Formula  Case  Theory  Remark  Calculated band gap [eV]
calcium indium sulfide (Ca2In2S5)  sheet  HSE12  doubtful: the run may have ended in a false, metastable or unconverged electronic or spin state  2.18